Relaxed structures from a DFT study of a Si dangling bond (backed by two C and one O) near the interface of SiO2 on 3C-SiC(001)

They can include metastable forms and reference structures, such as a clean host or a free molecule. Learned potentials proposed many of the starting structures, and made any amorphous part.

A periodic cell (C78H3O73Si115, charge +1), relaxed in r2SCAN:
269
Lattice="11.1075 0 0 0 11.1075 0 -0.1106 0.0159 25.7535" pbc="T T T"
O 9.46 8.145 0.048
Si 0.596 4.376 0.453
Si 7.968 4.903 0.499
Si 3.556 5.592 0.471
Si 2.751 1.478 0.644
Si 5.735 7.788 0.613
Si 6.792 0.788 0.735
Si 9.436 2.422 0.74
Si 5.251 3.21 0.724
Si 1.52 8.811 0.696
Si 11.024 0.071 0.798
Si 10.231 6.891 0.782
Si 8.547 9.298 0.755
Si 4.224 10.191 0.846
C 2.106 4.989 1.53
C 6.525 4.22 1.641
C 4.607 6.739 1.629
C 1.304 0.882 1.743
C 10.675 3.391 1.718
C 8.966 5.92 1.736
C 7.185 8.46 1.682
C 8.111 1.585 1.758
C 3.902 2.431 1.761
C 0.438 7.721 1.768
C 2.909 9.368 1.822
C 9.749 10.244 1.805
C 5.574 11.031 1.81
Si 5.564 5.492 2.738
Si 1.301 6.346 2.745
Si 0.451 2.15 2.83
Si 7.29 2.947 2.829
Si 2.971 3.759 2.754
Si 9.826 4.653 2.836
Si 8.065 7.175 2.803
Si 3.771 8.018 2.81
Si 8.934 0.372 2.915
Si 4.718 1.22 2.903
Si 10.649 8.946 2.881
Si 6.395 9.739 2.872
Si 2.109 10.675 2.891
C 4.263 4.644 3.84
C 10.254 1.262 3.92
C 5.997 2.105 3.932
C 1.718 2.966 3.92
C 8.552 3.795 3.923
C 0.013 5.513 3.881
C 6.795 6.349 3.89
C 2.534 7.176 3.902
C 9.352 8.057 3.904
C 5.084 8.887 3.902
C 0.82 9.811 3.948
C 3.414 0.384 3.96
C 7.659 10.608 3.964
Si 6.822 0.808 5.039
Si 2.556 1.682 5.03
Si 9.4 2.529 5.027
Si 5.111 3.386 4.995
Si 0.855 4.243 5.007
Si 7.67 5.081 5.001
Si 3.409 5.915 4.985
Si 10.24 6.784 4.991
Si 5.95 7.625 5.007
Si 1.684 8.489 5.003
Si 8.522 9.334 5.035
Si 4.251 10.188 5.025
Si -0.019 11.087 5.035
C 1.268 0.83 6.112
C 8.112 1.667 6.101
C 3.837 2.534 6.102
C 10.678 3.39 6.106
C 6.387 4.238 6.087
C 2.129 5.088 6.094
C 8.956 5.937 6.088
C 4.67 6.784 6.089
C 0.402 7.647 6.084
C 7.233 8.484 6.105
C 2.962 9.348 6.099
C 9.808 10.21 6.099
C 5.532 11.058 6.109
Si 8.96 0.384 7.194
Si 4.681 1.244 7.201
Si 0.414 2.107 7.212
Si 7.248 2.955 7.182
Si 2.975 3.812 7.197
Si 9.812 4.667 7.201
Si 5.529 5.515 7.186
Si 1.264 6.373 7.186
Si 8.103 7.217 7.202
Si 3.814 8.071 7.192
Si 10.667 8.933 7.19
Si 6.392 9.778 7.204
Si 2.11 10.644 7.203
C 3.386 0.399 8.293
C 10.234 1.235 8.284
C 5.975 2.102 8.268
C 1.694 2.97 8.298
C 8.524 3.801 8.278
C 4.247 4.674 8.275
C -0.012 5.532 8.287
C 6.807 6.362 8.276
C 2.523 7.24 8.278
C 9.398 8.087 8.283
C 5.094 8.932 8.283
C 0.824 9.792 8.287
C 7.69 10.635 8.277
Si 6.844 0.819 9.356
Si 2.537 1.692 9.397
Si 9.378 2.512 9.374
Si 5.114 3.391 9.354
Si 0.835 4.255 9.392
Si 7.66 5.082 9.367
Si 3.373 5.96 9.361
Si 10.254 6.821 9.392
Si 5.954 7.649 9.367
Si 1.668 8.52 9.393
Si 8.557 9.369 9.388
Si 4.237 10.22 9.38
Si -0.034 11.065 9.398
C 8.956 5.946 10.418
C 4.639 6.807 10.44
C 7.271 8.496 10.424
C 5.555 11.087 10.41
C 1.225 0.832 10.472
C 8.12 1.647 10.478
C 3.846 2.571 10.454
C 10.651 3.371 10.453
C 6.377 4.219 10.465
C 2.1 5.149 10.48
C 0.411 7.698 10.532
C 2.928 9.377 10.486
C 9.819 10.22 10.541
Si 4.72 1.267 11.498
Si 2.978 3.881 11.539
Si 9.78 4.659 11.496
Si 5.495 5.532 11.518
Si 8.12 7.207 11.517
Si 6.414 9.792 11.463
Si 0.386 2.111 11.58
Si 7.257 2.915 11.552
Si 1.244 6.418 11.638
Si 3.789 8.082 11.553
Si 2.076 10.692 11.574
Si 8.966 0.396 11.655
Si 10.671 8.96 11.695
C 3.426 0.446 12.53
C 6.796 6.377 12.529
C 5.127 8.959 12.496
C 1.726 2.977 12.557
C 8.498 3.823 12.591
C 11.026 5.502 12.598
C 7.651 10.586 12.637
C 6.003 2.059 12.681
C 4.219 4.738 12.694
C 9.38 8.006 12.728
C 10.201 1.307 12.832
C 2.514 7.271 12.823
C 0.815 9.912 12.83
Si 6.016 7.715 13.543
Si 4.272 10.243 13.513
Si 2.696 1.781 13.606
Si 0.817 4.215 13.594
Si 7.516 5.043 13.607
Si 6.655 0.598 13.743
Si 5.106 3.401 13.656
Si 8.396 9.241 13.748
Si 9.45 2.788 13.813
Si 9.988 6.527 13.776
Si 3.615 6.134 13.906
Si 1.866 8.759 13.867
Si 0.2 0.275 14.009
O 3.883 2.592 14.434
O 10.782 3.463 14.45
O 6.301 4.255 14.421
O 8.664 5.812 14.45
O 4.911 6.982 14.43
O 3.202 9.496 14.436
O 5.355 10.991 14.423
O 1.581 1.031 14.498
H 1.752 4.814 14.503
O 7.132 8.461 14.458
H 9.255 9.762 14.806
O 7.521 0.657 15.105
O 10.879 6.594 15.119
O 8.551 2.856 15.178
O 1.122 8.656 15.299
O 3.128 5.82 15.432
O 10.64 0.185 15.522
Si 7.858 1.798 16.184
Si 0.39 7.578 16.223
O 6.521 2.284 16.94
Si 2.602 5.72 16.947
Si 10.506 0.881 16.997
O 0.279 2.232 17.114
O 2.004 4.227 17.058
O 10.372 8.28 17.105
O 8.943 1.261 17.235
O 1.406 6.788 17.189
H 5.591 9.868 17.188
Si 1.045 3.339 17.994
O 5.694 4.441 18.143
O 3.693 6.038 18.093
O 5.739 9.799 18.134
O 6.082 7.138 18.201
O 10.874 11.017 18.232
O 8.149 8.685 18.308
Si 5.973 2.86 18.353
Si 9.61 8.057 18.507
Si 5.193 5.88 18.676
Si 6.605 8.578 18.741
O 4.636 2.039 18.839
O 0.016 4.32 18.77
O 9.498 6.467 18.813
O 1.995 2.579 19.049
O 7.205 2.741 19.396
Si 10.218 5.3 19.674
O 10.395 8.905 19.663
Si 10.479 10.532 19.724
Si 3.355 2.241 19.833
O 9.02 11.037 20.216
O 5.329 5.938 20.292
O 9.115 4.363 20.397
O 6.523 8.757 20.373
Si 7.9 3.35 20.718
O 0.427 0.054 20.766
O 3.837 3.459 20.767
O -0.022 6.141 20.751
O 2.887 1.074 20.866
O 1.92 8.17 20.862
O 6.508 0.2 20.978
O 2.491 5.633 21.02
O 4.207 9.665 21.005
Si 5.777 9.876 21.285
Si 8.07 0.501 21.371
Si 1.343 6.716 21.355
O 8.38 2.068 21.589
O 6.796 4.12 21.588
Si 1.625 0.519 21.738
Si 5.87 5.421 21.717
Si 3.266 4.495 21.847
Si 2.942 9.049 21.796
O 6.744 6.528 22.504
O 2.152 10.287 22.478
O 4.566 5.078 22.608
O 8.345 10.844 22.823
O 1.078 1.57 22.873
O 2.256 3.848 22.899
O 5.974 9.775 22.934
O 1.163 6.823 22.977
O 3.458 8.041 22.97
Si 7.394 9.885 23.695
Si 1.516 2.802 23.845
Si 2.394 7.274 23.926
O 7.867 8.361 23.885
Si 7.128 6.903 24.005
O 2.969 6.04 24.747
O 0.428 3.584 24.768
O 7.926 5.771 24.839
O 2.482 2.328 25.038
O 5.854 7.022 24.979
O 1.98 8.241 25.102
O 7.515 10.481 25.384
O 5.911 1.981 25.647
O 8.545 3.558 25.632
O 3.375 0.204 25.713
O 10.103 1.227 25.689
O 4.379 4.375 25.66
O 10.889 5.781 25.665
O 4.883 9.108 25.722
O 0.543 10.032 25.733

A periodic cell (C78H3O73Si115, charge +1), relaxed in HSE06:
269
Lattice="11.1075 0 0 0 11.1075 0 -0.1106 0.0159 25.7535" pbc="T T T"
O 4.979 9.122 0.013
O 0.646 10.033 0.011
O 9.449 8.092 0.064
Si 0.595 4.377 0.479
Si 7.957 4.897 0.53
Si 3.541 5.638 0.5
Si 5.775 7.838 0.617
Si 2.736 1.503 0.669
Si 1.502 8.825 0.725
Si 8.557 9.289 0.713
Si 11.011 0.078 0.834
Si 9.439 2.432 0.78
Si 5.211 3.281 0.783
Si 10.229 6.879 0.815
Si 6.7 0.956 0.907
Si 4.204 10.212 0.874
C 2.098 5.014 1.558
C 4.623 6.771 1.627
C 6.513 4.248 1.685
C 7.196 8.491 1.711
C 1.297 0.899 1.768
C 8.112 1.615 1.817
C 3.877 2.465 1.797
C 10.673 3.404 1.751
C 8.953 5.921 1.763
C 0.427 7.731 1.796
C 2.894 9.388 1.848
C 9.737 10.245 1.819
C 5.551 11.053 1.855
Si 2.954 3.791 2.784
Si 5.557 5.528 2.761
Si 1.293 6.363 2.767
Si 8.059 7.198 2.82
Si 3.774 8.039 2.818
Si 8.932 0.366 2.941
Si 4.686 1.258 2.947
Si 0.445 2.163 2.856
Si 7.276 2.991 2.88
Si 9.821 4.668 2.861
Si 10.635 8.96 2.898
Si 6.405 9.75 2.894
Si 2.094 10.692 2.912
C 10.247 1.274 3.937
C 1.708 2.986 3.944
C 4.255 4.67 3.858
C 0.006 5.531 3.901
C 6.79 6.373 3.911
C 2.534 7.194 3.913
C 9.344 8.071 3.924
C 5.08 8.908 3.915
C 3.398 0.401 3.983
C 5.984 2.128 3.958
C 8.55 3.816 3.953
C 0.81 9.826 3.964
C 7.652 10.625 3.988
Si 9.395 2.541 5.046
Si 5.099 3.413 5.016
Si 0.845 4.261 5.025
Si 7.662 5.106 5.021
Si 3.401 5.937 4.999
Si 10.233 6.802 5.006
Si 5.944 7.645 5.022
Si 1.68 8.506 5.012
Si 4.245 10.203 5.038
Si 6.814 0.825 5.058
Si 2.543 1.703 5.051
Si 8.515 9.346 5.053
Si 11.081 11.101 5.051
C 1.259 0.846 6.124
C 8.104 1.683 6.112
C 3.828 2.554 6.114
C 10.67 3.406 6.119
C 6.38 4.259 6.099
C 2.122 5.106 6.104
C 8.95 5.956 6.102
C 4.663 6.803 6.099
C 0.398 7.663 6.092
C 7.226 8.501 6.118
C 2.955 9.365 6.107
C 9.801 10.225 6.11
C 5.523 11.074 6.119
Si 8.953 0.398 7.201
Si 4.673 1.26 7.208
Si 0.407 2.123 7.221
Si 7.241 2.972 7.189
Si 2.966 3.831 7.206
Si 9.804 4.684 7.21
Si 5.521 5.535 7.194
Si 1.257 6.391 7.192
Si 8.097 7.235 7.212
Si 3.807 8.088 7.199
Si 10.662 8.948 7.196
Si 6.384 9.794 7.213
Si 2.103 10.659 7.209
C 3.378 0.415 8.295
C 10.226 1.25 8.286
C 5.969 2.118 8.269
C 1.686 2.987 8.301
C 8.517 3.817 8.28
C 4.24 4.691 8.277
C -0.019 5.548 8.29
C 6.8 6.378 8.279
C 2.516 7.257 8.28
C 9.393 8.103 8.285
C 5.086 8.948 8.286
C 0.818 9.808 8.289
C 7.683 10.651 8.28
Si 6.838 0.835 9.354
Si 2.53 1.707 9.396
Si 9.371 2.527 9.372
Si 5.108 3.407 9.351
Si 0.828 4.271 9.392
Si 7.653 5.097 9.366
Si 3.366 5.976 9.359
Si 10.248 6.836 9.392
Si 5.947 7.664 9.366
Si 1.661 8.535 9.392
Si 8.551 9.384 9.387
Si 4.229 10.235 9.379
Si -0.041 11.08 9.396
C 3.84 2.587 10.446
C 10.644 3.384 10.446
C 8.948 5.959 10.411
C 4.632 6.821 10.434
C 7.266 8.509 10.416
C 5.548 11.102 10.4
C 1.218 0.847 10.465
C 8.115 1.661 10.472
C 6.371 4.233 10.459
C 2.094 5.165 10.473
C 0.405 7.714 10.526
C 2.921 9.39 10.48
C 9.813 10.234 10.535
Si 6.407 9.805 11.448
Si 4.715 1.282 11.485
Si 7.251 2.928 11.542
Si 2.973 3.896 11.527
Si 9.771 4.672 11.486
Si 5.489 5.545 11.507
Si 8.114 7.222 11.509
Si 3.781 8.093 11.546
Si 8.961 0.411 11.645
Si 0.378 2.125 11.572
Si 1.238 6.433 11.628
Si 2.069 10.705 11.563
Si 10.664 8.974 11.686
C 3.419 0.461 12.51
C 1.72 2.994 12.54
C 6.789 6.39 12.515
C 5.12 8.973 12.479
C 8.492 3.832 12.581
C 11.015 5.518 12.576
C 7.644 10.598 12.615
C 5.997 2.071 12.662
C 4.216 4.751 12.675
C 9.374 8.02 12.715
C 10.198 1.319 12.819
C 2.51 7.28 12.811
C 0.811 9.925 12.812
Si 6.007 7.73 13.524
Si 4.264 10.258 13.492
Si 2.692 1.798 13.583
Si 5.102 3.413 13.634
Si 0.809 4.236 13.57
Si 7.511 5.055 13.59
Si 6.646 0.608 13.717
Si 8.385 9.257 13.729
Si 9.448 2.797 13.804
Si 9.98 6.538 13.759
Si 1.864 8.77 13.847
Si 3.616 6.135 13.889
Si 0.204 0.283 13.986
O 3.88 2.605 14.407
O 10.778 3.482 14.425
O 6.297 4.264 14.396
O 8.658 5.825 14.429
O 4.899 7.001 14.407
O 7.123 8.476 14.436
O 3.196 9.512 14.413
O 5.348 11.006 14.398
O 1.579 1.046 14.471
H 1.746 4.852 14.467
H 9.243 9.784 14.784
O 7.521 0.658 15.067
O 10.88 6.599 15.091
O 8.559 2.843 15.174
O 1.121 8.655 15.274
O 3.163 5.77 15.411
O 10.658 0.171 15.496
Si 7.869 1.771 16.167
Si 0.407 7.568 16.198
O 6.535 2.234 16.938
Si 2.618 5.691 16.922
Si 10.52 0.86 16.973
O 1.974 4.221 17.031
O 0.244 2.238 17.089
O 1.448 6.787 17.139
O 10.391 8.243 17.097
H 5.635 9.759 17.121
O 8.951 1.202 17.2
Si 1.054 3.305 17.975
O 5.694 4.371 18.136
O 3.702 5.975 18.08
O 5.755 9.702 18.07
O 6.092 7.05 18.197
O 10.929 11.004 18.199
O 8.162 8.591 18.292
Si 6.004 2.803 18.359
Si 9.636 8.009 18.499
Si 5.196 5.804 18.676
Si 6.615 8.497 18.71
O 0.073 4.264 18.837
O 9.563 6.42 18.814
O 4.684 1.982 18.882
O 2.041 2.481 18.937
O 7.26 2.704 19.371
O 10.416 8.889 19.632
Si 10.255 5.259 19.704
Si 10.505 10.515 19.683
Si 3.354 2.191 19.807
O 9.038 11.034 20.11
O 5.327 5.84 20.291
O 6.522 8.684 20.331
O 9.138 4.33 20.417
Si 7.937 3.288 20.712
O 3.747 3.445 20.725
O 0.417 0.036 20.763
O -0.001 6.121 20.779
O 2.864 1.053 20.855
O 1.944 8.17 20.887
O 6.564 0.118 20.995
O 2.508 5.656 21.073
O 4.262 9.647 21.085
Si 8.133 0.431 21.332
Si 5.85 9.789 21.306
Si 1.35 6.726 21.386
O 8.421 2.002 21.57
O 6.8 4.019 21.572
Si 1.611 0.506 21.739
Si 5.864 5.308 21.713
Si 3.237 4.46 21.847
Si 2.963 9.049 21.825
O 6.719 6.406 22.51
O 2.153 10.286 22.48
O 4.568 4.955 22.608
O 8.503 10.718 22.714
O 1.075 1.554 22.886
O 2.214 3.838 22.901
O 6.164 9.607 22.914
O 1.146 6.849 23.001
O 3.445 8.052 23.015
O 8.132 8.157 23.642
Si 7.631 9.691 23.601
Si 1.498 2.79 23.859
Si 7.216 6.848 23.954
Si 2.371 7.293 23.953
O 0.423 3.573 24.802
O 7.898 5.688 24.846
O 2.961 6.066 24.772
O 6.005 7.181 24.96
O 2.472 2.338 25.056
O 1.952 8.245 25.137
O 7.717 10.202 25.226
O 10.089 1.236 25.735
O 5.872 2.058 25.712
O 8.521 3.541 25.684
O 4.366 4.428 25.695
O 10.886 5.774 25.698
O 3.374 0.237 25.751

A periodic cell (C78H3O73Si115, charge +1), relaxed in HSE06:
269
Lattice="11.1075 0 0 0 11.1075 0 -0.1106 0.0159 25.7535" pbc="T T T"
O 4.985 9.089 -0.002
O 0.648 10.021 0.008
O 9.45 8.144 0.076
Si 0.594 4.379 0.469
Si 7.964 4.899 0.517
Si 3.558 5.597 0.493
Si 5.738 7.793 0.637
Si 2.744 1.473 0.662
Si 5.245 3.21 0.746
Si 1.506 8.812 0.72
Si 11.018 0.073 0.825
Si 6.786 0.793 0.76
Si 9.433 2.422 0.763
Si 10.223 6.891 0.806
Si 8.54 9.301 0.773
Si 4.219 10.189 0.872
C 2.102 4.994 1.544
C 4.608 6.738 1.648
C 10.674 3.393 1.734
C 6.522 4.221 1.656
C 7.181 8.463 1.704
C 1.301 0.883 1.763
C 8.107 1.585 1.776
C 3.894 2.431 1.777
C 8.957 5.919 1.753
C 0.428 7.722 1.791
C 2.901 9.365 1.841
C 9.742 10.245 1.825
C 5.571 11.031 1.829
Si 0.448 2.152 2.844
Si 7.285 2.949 2.842
Si 2.966 3.762 2.764
Si 9.822 4.654 2.849
Si 5.561 5.492 2.752
Si 1.295 6.346 2.757
Si 8.059 7.177 2.818
Si 3.767 8.016 2.823
Si 8.929 0.373 2.932
Si 4.713 1.221 2.917
Si 10.641 8.947 2.897
Si 6.392 9.74 2.889
Si 2.102 10.675 2.906
C 4.258 4.644 3.848
C 10.25 1.265 3.93
C 5.992 2.107 3.941
C 1.714 2.969 3.93
C 8.548 3.796 3.933
C 0.008 5.514 3.891
C 6.79 6.349 3.901
C 2.529 7.176 3.912
C 9.345 8.058 3.916
C 5.078 8.887 3.912
C 3.409 0.384 3.97
C 0.814 9.812 3.959
C 7.653 10.61 3.977
Si 6.816 0.81 5.046
Si 2.551 1.684 5.036
Si 9.396 2.531 5.034
Si 5.106 3.388 5.001
Si 0.85 4.245 5.013
Si 7.665 5.082 5.008
Si 3.404 5.916 4.99
Si 10.235 6.785 4.997
Si 5.945 7.625 5.014
Si 1.68 8.49 5.008
Si 8.516 9.335 5.044
Si 4.246 10.188 5.032
Si 11.084 11.09 5.042
C 1.263 0.832 6.115
C 8.107 1.669 6.104
C 3.832 2.536 6.105
C 10.673 3.392 6.109
C 6.382 4.24 6.089
C 2.124 5.089 6.097
C 8.951 5.939 6.091
C 4.664 6.785 6.092
C 0.397 7.648 6.087
C 7.227 8.485 6.109
C 2.956 9.35 6.101
C 9.803 10.212 6.101
C 5.526 11.059 6.112
Si 8.955 0.386 7.193
Si 4.675 1.245 7.2
Si 0.41 2.109 7.212
Si 7.243 2.957 7.181
Si 2.969 3.814 7.196
Si 9.807 4.669 7.201
Si 5.524 5.517 7.185
Si 1.259 6.375 7.184
Si 8.098 7.219 7.202
Si 3.809 8.073 7.191
Si 10.663 8.935 7.188
Si 6.386 9.779 7.204
Si 2.105 10.646 7.202
C 3.38 0.401 8.289
C 10.229 1.238 8.278
C 5.97 2.104 8.263
C 1.688 2.973 8.293
C 8.519 3.804 8.273
C 4.242 4.676 8.27
C -0.017 5.534 8.283
C 6.801 6.365 8.271
C 2.517 7.243 8.273
C 9.393 8.089 8.278
C 5.088 8.934 8.279
C 0.818 9.795 8.283
C 7.685 10.637 8.272
Si 6.839 0.822 9.347
Si 5.109 3.393 9.344
Si 2.531 1.694 9.389
Si 9.373 2.515 9.365
Si 0.83 4.258 9.384
Si 7.655 5.084 9.359
Si 3.367 5.963 9.351
Si 10.25 6.824 9.384
Si 5.949 7.652 9.36
Si 1.663 8.523 9.385
Si 8.552 9.372 9.38
Si 4.231 10.222 9.373
Si -0.04 11.068 9.39
C 3.841 2.575 10.441
C 10.646 3.373 10.441
C 8.95 5.949 10.405
C 4.633 6.809 10.428
C 7.267 8.499 10.412
C 5.55 11.09 10.396
C 1.219 0.835 10.46
C 8.117 1.648 10.466
C 6.372 4.221 10.453
C 2.095 5.153 10.468
C 0.406 7.703 10.521
C 2.922 9.379 10.475
C 9.814 10.223 10.53
Si 6.409 9.796 11.446
Si 4.716 1.27 11.48
Si 7.252 2.917 11.535
Si 2.973 3.884 11.521
Si 9.774 4.663 11.479
Si 5.49 5.534 11.5
Si 8.116 7.212 11.502
Si 3.782 8.082 11.539
Si 8.962 0.4 11.64
Si 0.38 2.114 11.566
Si 1.24 6.422 11.623
Si 2.069 10.694 11.559
Si 10.665 8.963 11.681
C 3.42 0.449 12.507
C 1.721 2.983 12.536
C 6.791 6.379 12.508
C 5.121 8.962 12.475
C 8.494 3.824 12.569
C 11.018 5.508 12.577
C 7.644 10.592 12.618
C 5.998 2.061 12.658
C 4.215 4.742 12.671
C 9.374 8.011 12.71
C 10.198 1.31 12.815
C 2.51 7.272 12.806
C 0.809 9.916 12.812
Si 6.01 7.718 13.519
Si 4.265 10.245 13.489
Si 2.693 1.786 13.579
Si 5.101 3.403 13.627
Si 0.812 4.224 13.568
Si 7.511 5.044 13.581
Si 6.645 0.602 13.72
Si 8.387 9.247 13.725
Si 9.449 2.792 13.79
Si 9.979 6.531 13.756
Si 1.862 8.762 13.845
Si 3.615 6.131 13.883
Si 0.2 0.279 13.99
O 3.881 2.595 14.402
O 10.78 3.468 14.422
O 6.296 4.256 14.388
O 8.656 5.814 14.423
O 4.904 6.988 14.402
O 7.126 8.464 14.431
O 3.196 9.5 14.411
O 5.348 10.993 14.396
O 1.58 1.036 14.47
H 1.747 4.835 14.472
H 9.243 9.777 14.782
O 7.502 0.672 15.085
O 10.863 6.603 15.1
O 8.551 2.857 15.153
O 1.117 8.652 15.273
O 3.152 5.786 15.407
O 10.652 0.185 15.506
Si 7.859 1.805 16.162
Si 0.397 7.572 16.202
O 6.539 2.293 16.941
Si 2.621 5.708 16.921
Si 10.511 0.881 16.981
O 2.004 4.226 17.039
O 0.285 2.228 17.111
O 1.436 6.787 17.143
O 10.39 8.258 17.11
O 8.95 1.262 17.2
H 5.617 9.836 17.171
Si 1.063 3.331 17.983
O 3.708 6.017 18.074
O 5.767 9.786 18.116
O 5.715 4.438 18.152
O 6.079 7.133 18.211
O 10.859 11.021 18.223
O 8.163 8.648 18.325
Si 5.999 2.861 18.358
Si 9.632 8.042 18.513
Si 5.199 5.87 18.68
Si 6.616 8.567 18.744
O 0.049 4.308 18.78
O 9.537 6.456 18.831
O 4.668 2.041 18.853
O 2.031 2.569 19.012
O 7.233 2.743 19.395
Si 10.252 5.284 19.686
O 10.411 8.91 19.655
Si 10.482 10.537 19.718
Si 3.371 2.236 19.826
O 9.028 11.025 20.232
O 5.337 5.921 20.297
O 9.154 4.341 20.404
O 6.518 8.758 20.371
O 0.429 0.073 20.749
Si 7.929 3.342 20.72
O 3.827 3.449 20.773
O 0.011 6.121 20.765
O 2.887 1.072 20.851
O 1.934 8.162 20.887
O 6.523 0.188 21.001
O 4.217 9.665 21.04
O 2.52 5.635 21.055
Si 5.789 9.868 21.302
Si 8.083 0.492 21.389
Si 1.365 6.707 21.379
O 8.389 2.059 21.595
O 6.833 4.127 21.582
Si 1.623 0.533 21.726
Si 5.89 5.41 21.72
Si 2.939 9.058 21.817
Si 3.284 4.482 21.865
O 6.746 6.518 22.523
O 2.139 10.302 22.469
O 4.597 5.045 22.613
O 8.36 10.84 22.84
O 1.082 1.59 22.859
O 2.282 3.847 22.928
O 6.002 9.759 22.946
O 1.172 6.813 22.995
O 3.441 8.07 23.008
Si 7.418 9.87 23.708
Si 1.519 2.803 23.855
O 7.893 8.347 23.886
Si 7.14 6.898 24.02
Si 2.388 7.281 23.951
O 0.44 3.594 24.782
O 2.999 6.065 24.77
O 7.922 5.758 24.855
O 5.88 7.04 25.004
O 2.463 2.303 25.051
O 1.931 8.225 25.125
O 7.524 10.462 25.398
O 3.374 0.201 25.741
O 10.1 1.228 25.716
O 5.907 1.981 25.673
O 8.54 3.554 25.657
O 4.37 4.374 25.687
O 10.881 5.782 25.692
